Simulation summary

- rhombohedral Ti2CdMgO6 [R3]: PBE volume 11.2 Å³ per atom
- rhombohedral Pd4MnMgLi2 [R-3m], In-on-Pd substitution (In_{Pd}) (next to 4 Li, 1 Mg, 3 Mn and 6 Pd), 25% In: RPBE density of states within about 0.4 eV of the Fermi level 0.438 states/eV per atom, spin polarisation near the Fermi level -17.05 %, net spin moment of the cell 3.931 μB, largest spin moment on one atom 3.558 μB
- monoclinic HfTiO4 (hafnium titanate) [P2_1], (001) surface plane, 10.2 Å film: PBEsol surface energy 2.76 J/m²
- Fe6Sn3SiGe2 [P3m1]: PBE density of states within about 0.4 eV of the Fermi level 0.866 states/eV per atom, spin polarisation near the Fermi level -48.07 %, largest spin moment on one atom 1.450 μB